Computed values

Compound  Symmetry  System  Theory  Remark  Result
hydroxylated monoclinic HfO2 (-111) facet with 2.3 terminal OH and 2.3 μ-OH groups per nm²  -  C atom (in C8H21HfN2O; bonded to 2 H, N and C; one of 4 alike) of the adsorbed product of the step O-Hf(NEt2)3* + H2O → O-Hf(NEt2)2(OH)* + HNEt2 (earlier: Hf(NEt2)4 binds at O-H and loses NEt2 as HNEt2), θ = 0.76 nm⁻²  PBEsol ΔSCF on r²SCAN+rVV10 geometries  not checked against measurements; the product may have lower forms  core-level C 1s binding-energy shift (relative to C bonded to 2 H, N and C in gaseous Hf(NEt2)4) 0.10 eV
clean (110) surface of RuAl  -  C atom (bonded to O and Co, and to 2 Ru and Al of the surface; one of 2 alike) of intact adsorbed CoCp(CO)2, θ = 1.00 nm⁻²  RPBE ΔSCF on r²SCAN+rVV10 geometries  not checked against measurements  C 1s CLS (ref. C bonded to O and Co in gaseous Co(C5H5)(CO)2, work function of the adsorbate-free surface added) -2.60 eV
Si-terminated bare CoSi2(111) surface (outermost trilayer Si-Co-Si)  -  C atom (in C8H21N2Si; bonded to N and 3 C; C-N 1.48 Å, C-C 1.52 to 1.53 Å) of reacted SiH2(NHtBu)2 (split into C8H21N2Si (on Co and Si) and H (on Co and Si)), θ = 0.91 nm⁻²  r²SCAN ΔSCF on r²SCAN+rVV10 geometries  not checked against measurements; other products may be lower; the hole is probably overscreened in this small cell; a charge-transfer final state, so the main line may lie higher  core-level C 1s binding-energy shift (relative to C bonded to N and 3 C in gaseous SiH2(NHtBu)2, after adding the adsorbate-free surface's work function) 0.02 eV; final-state (screening) part of the C 1s shift (relative to C bonded to N and 3 C in gaseous SiH2(NHtBu)2, after adding the adsorbate-free surface's work function) -1.39 eV
amorphous SiO2 with 4.1 OH per nm²  -  C atom (in a molecule with no bond to the surface; bonded to 3 H and N; one of 2 alike) of intact adsorbed HNMe2, coverage 0.69 per nm²  r²SCAN ΔSCF on r²SCAN+rVV10 geometries  not checked against measurements; one small patch, and a learned potential made the glass; the surface is metastable, as it has a lower form; at best metastable, as a reacted form is lower  core-level C 1s binding-energy shift (relative to C bonded to 3 H and N in gaseous HNMe2) 0.05 eV; initial-state part of the C 1s shift (relative to C bonded to 3 H and N in gaseous HNMe2) 0.87 eV; final-state (screening) part of the C 1s shift (relative to C bonded to 3 H and N in gaseous HNMe2) -0.82 eV
Ir(111) slab with a p(2×2) array of O adatoms in threefold fcc positions (¼ monolayer)  -  C atom (in CH3; bonded to 3 H, and to O of the surface) of reacted AlMe2Cl (split into CH3AlCl (on Ir and O) and CH3 (on O)), θ = 0.98 nm⁻²  r²SCAN ΔSCF on r²SCAN+rVV10 geometries  not checked against measurements; other products may be lower  C 1s core-level shift (CLS) referenced to C coordinated by 3 H and Al in the free AlMe2Cl molecule, aligned to the vacuum level by adding the adsorbate-free surface's work function 1.24 eV; initial-state part of the C 1s shift (relative to C bonded to 3 H and Al in gaseous AlMe2Cl, after adding the adsorbate-free surface's work function) 3.01 eV; final-state (screening) part of the C 1s shift (relative to C bonded to 3 H and Al in gaseous AlMe2Cl, after adding the adsorbate-free surface's work function) -1.77 eV
Si(100)-(2×1), with one H on each dimer atom  -  C atom (in C3H7Cl2Si; bonded to 3 H and C) of the adsorbed product of the step Si-H* + Si(nPr)Cl3 → Si-Si(nPr)Cl2* + HCl, coverage 0.85 per nm²  r²SCAN ΔSCF on r²SCAN+rVV10 geometries  not checked against measurements; the product may have lower forms  core-level C 1s binding-energy shift (relative to C bonded to 3 H and C in gaseous Si(nPr)Cl3) -1.45 eV; initial-state part of the C 1s shift (relative to C bonded to 3 H and C in gaseous Si(nPr)Cl3) -0.17 eV; final-state (screening) part of the C 1s shift (relative to C bonded to 3 H and C in gaseous Si(nPr)Cl3) -1.28 eV
clean amorphous InGaZnO4 surface  -  C atom (in CH3; bonded to 3 H, and to Ga of the surface) of reacted GaMe3 (split into C2H6Ga (on O) and CH3 (on Ga)), θ = 0.86 nm⁻²  r²SCAN ΔSCF on r²SCAN+rVV10 geometries  not checked against measurements; one small patch, and a learned potential made the glass; other products may be lower  ΔBE(C 1s) vs. C bonded to 3 H and Ga in GaMe3(g) -0.51 eV; initial-state part of the C 1s shift (relative to C bonded to 3 H and Ga in gaseous GaMe3) 0.84 eV; final-state (screening) part of the C 1s shift (relative to C bonded to 3 H and Ga in gaseous GaMe3) -1.35 eV
O(2×1)/Mo(110) with threefold-hollow adsorption at θ_O = 0.5  -  C atom (bonded to 3 H and C; C-C 1.52 Å; one of 2 alike) of intact adsorbed GaEt3, θ = 0.89 nm⁻²  r²SCAN ΔSCF on r²SCAN+rVV10 geometries  not checked against measurements; at best metastable, as a reacted form is lower  ΔBE (C 1s, adsorbate-free surface WF added) vs. C bonded to 3 H and C in TEGa gas -1.43 eV; initial-state part of the C 1s shift (relative to C bonded to 3 H and C in gaseous GaEt3, after adding the adsorbate-free surface's work function) 0.70 eV; final-state (screening) part of the C 1s shift (relative to C bonded to 3 H and C in gaseous GaEt3, after adding the adsorbate-free surface's work function) -2.13 eV
bare (001) surface of C54-TiSi2  -  C atom (bonded to 3 H and S) of intact adsorbed MeSH, θ = 0.64 nm⁻²  r²SCAN ΔSCF on r²SCAN+rVV10 geometries  not checked against measurements; the thin slab distorts; the surface is metastable, as it has a lower form  core-level C 1s binding-energy shift (relative to C bonded to 3 H and S in gaseous MeSH, after adding the adsorbate-free surface's work function) -2.15 eV; initial-state part of the C 1s shift (relative to C bonded to 3 H and S in gaseous MeSH, after adding the adsorbate-free surface's work function) 0.64 eV; final-state (screening) part of the C 1s shift (relative to C bonded to 3 H and S in gaseous MeSH, after adding the adsorbate-free surface's work function) -2.79 eV
NH2/NH-terminated β-Si3N4(0001) with 6.0 NH2 nm⁻² and 6.0 NH nm⁻²  -  C atom (in C5H5Ru; bonded to H, 2 C and Ru; one of 5 alike) of the adsorbed product of the step N-H* + RuCp2 → N-Ru(C5H5)* + CpH, θ = 0.67 nm⁻²  HSE06 ΔSCF on r²SCAN+rVV10 geometries  not checked against measurements; the product may have lower forms  core-level C 1s binding-energy shift (relative to C bonded to H, 2 C and Ru in gaseous RuCp2) -1.09 eV
amorphous Al2O3 with 7.2 OH per nm²  -  C atom (bonded to 3 H and N; one of 4 alike) of intact adsorbed SiMe2(NMe2)2, coverage 0.90 per nm²  PBEsol ΔSCF on r²SCAN+rVV10 geometries  not checked against measurements; one small patch, and a learned potential made the glass; the surface is metastable, as it has a lower form  ΔBE(C 1s) relative to C bonded to 3 H and 1 N in Me2Si(NMe2)2(g) 0.15 eV
bare Rh(111) surface  -  C atom (in C6H5CoO; bonded to O and Co, and to 3 Rh of the surface) of the adsorbed product of the step CoCp(CO)2 → Co(C5H5)(CO)* + CO*, θ = 1.01 nm⁻²  PBEsol ΔSCF on r²SCAN+rVV10 geometries  not checked against measurements; the product may have lower forms  C 1s CLS (ref. C bonded to O and Co in gaseous Co(C5H5)(CO)2, work function of the adsorbate-free surface added) -2.08 eV
SiO2/4H-SiC (polar faces, model 4)  -  C atom (bonded to 3 Si at 1.80 Å; 0.0 Å from the defect's centre; 0.8 Å into the 4H-SiC from the interface at the C face (000-1) of 4H-SiC) at a C dangling bond (backed by three Si) (charge -1; 0.8 Å into the 4H-SiC from the interface at the C face (000-1) of 4H-SiC) in a stack  HSE06 ΔSCF  atoms' shifts narrowly missed their lab check; one small model of the interface  C 1s core-level shift relative to the same atom in the defect-free structure -2.40 eV
zinc-blende ZnS(110), with one H2S for each top Zn, a third of them split into SH and H  -  C atom (in C3H9Si; bonded to 3 H and Si; one of 3 alike) of the adsorbed product of the step S-H* + SiMe3(NMe2) → S-SiMe3* + HNMe2, coverage 0.82 per nm²  PBEsol ΔSCF on r²SCAN+rVV10 geometries  not checked against measurements; the surface is metastable, as it has a lower form; the product may have lower forms  C 1s core-level shift relative to C bonded to 3 H and one Si in gas-phase SiMe3(NMe2) -0.62 eV
bare Ru(0001)  -  C atom (in C10H9Ru; bonded to H and 2 C, and to 2 Ru of the surface; one of 2 alike) of reacted RuCp2 (split into C10H9Ru (on Ru) and H (on Ru)), coverage 0.99 per nm²  r²SCAN ΔSCF on r²SCAN+rVV10 geometries  not checked against measurements; other products may be lower  binding-energy shift ΔEB of the C 1s level from that of C bound to H, 2 C and Ru in gaseous Cp2Ru after addition of the adsorbate-free surface's work function φ -0.49 eV; initial-state part of the C 1s shift (relative to C bonded to H, 2 C and Ru in gaseous RuCp2, after adding the adsorbate-free surface's work function) 2.29 eV; final-state (screening) part of the C 1s shift (relative to C bonded to H, 2 C and Ru in gaseous RuCp2, after adding the adsorbate-free surface's work function) -2.78 eV
BN  F-43m  C on B's site, charge -1, atom: C with 3 N at 1.48 to 1.49 Å and 1 B at 1.61 Å, part of the defect  r²SCAN ΔSCF  such values missed their lab check  C 1s XPS chemical shift vs. C on the N site (q = -1) 5.37 eV; C 1s BE shift due to initial-state effects, relative to the C-on-N defect at q = -1 5.75 eV; final-state screening term in ΔEB(C 1s) relative to C_N(q = -1) -0.38 eV
C (carbon)  No. 227  O-vacancy complex (O_C–v_C), charge +2, atom: C with 3 C at 1.52 to 1.53 Å and 1 O at 1.56 Å, 1.6 Å from the defect  r²SCAN ΔSCF  such values missed their lab check  C 1s core-level binding energy shift from the defect-free crystal 3.25 eV; initial-state contribution to the C 1s core-level shift relative to the perfect crystal 3.30 eV; core-hole screening component of the carbon 1s XPS chemical shift vs. the defect-free crystal -0.05 eV
clean NiSi(010) surface (indexed in Pnma with b as the shortest axis)  -  C atom (in C5MoO5; bonded to O and Mo; one of 5 alike) of reacted Mo(CO)6 (split into C5MoO5 (on Ni and Si) and CO (on Ni)), θ = 0.89 nm⁻²  RPBE ΔSCF on r²SCAN+rVV10 geometries  not checked against measurements; the thin slab distorts; the surface is metastable, as it has a lower form; other products may be lower  C 1s core-level shift (work function of the adsorbate-free surface added) with respect to C bound to O and Mo in gaseous molybdenum hexacarbonyl -2.53 eV
bare Pt(111) surface  -  C atom (in C9H9O3Ru; bonded to 2 H and C, and to Pt of the surface) of the adsorbed product of the step Ru(dmbd)(CO)3 → C9H9O3Ru* + H* (Ru(dmbd)(CO)3 dissociates at a C-H bond of one of the diene's methyls; dmbd = 2,3-dimethylbutadiene), θ = 0.94 nm⁻²  PBEsol ΔSCF on r²SCAN+rVV10 geometries  not checked against measurements; the program warned about the relaxation's electronic state; the product may have lower forms  core-level C 1s binding-energy shift (relative to C bonded to 2 H, C and Ru in gaseous Ru(dmbd)(CO)3, after adding the adsorbate-free surface's work function) -0.43 eV
clean (100) surface of TiN  -  C atom (bonded to H, 2 C and Hf; one of 5 alike) of intact adsorbed HfCp(NMe2)3, θ = 0.86 nm⁻²  RPBE ΔSCF on r²SCAN+rVV10 geometries  not checked against measurements; the hole is probably overscreened in this small cell; a charge-transfer final state, so the main line may lie higher  core-level C 1s binding-energy shift (relative to C bonded to H, 2 C and Hf in gaseous HfCp(NMe2)3, after adding the adsorbate-free surface's work function) -1.74 eV
bare Co(0001)  -  C atom (bonded to H and 2 C, and to Co of the surface; one of 3 alike) of intact adsorbed benzene, coverage 1.19 per nm²  r²SCAN ΔSCF on r²SCAN+rVV10 geometries  not checked against measurements  core-level C 1s binding-energy shift (relative to C bonded to H and 2 C in gaseous C6H6, after adding the adsorbate-free surface's work function) -1.07 eV; initial-state part of the C 1s shift (relative to C bonded to H and 2 C in gaseous C6H6, after adding the adsorbate-free surface's work function) 1.95 eV; final-state (screening) part of the C 1s shift (relative to C bonded to H and 2 C in gaseous C6H6, after adding the adsorbate-free surface's work function) -3.02 eV
m-zirconium(IV) oxide  -  C-C pair (C_O–C_O), charge +2, on the O site with 3 Zr at 2.05 to 2.16 Å, atom: C with 1 C at 1.25 Å and 3 Zr at 2.38 to 2.72 Å, part of the defect  PBEsol ΔSCF on r²SCAN geometries  such values missed their lab check; less sure, as charge may have moved towards the hole  C 1s XPS chemical shift vs. interstitial C (q = +4) -7.46 eV
clean Si0.5Ge0.5(100)-p(2×2) with buckled dimers  -  C atom (bonded to H, N and C; one of 2 alike) of intact adsorbed pyridine, θ = 0.82 nm⁻²  PBEsol ΔSCF on r²SCAN+rVV10 geometries  not checked against measurements; one random arrangement of the alloy; less sure, as electrons probably drifted into a level that the hole pulls down  core-level C 1s binding-energy shift (relative to C bonded to H, N and C in gaseous pyridine) -0.63 eV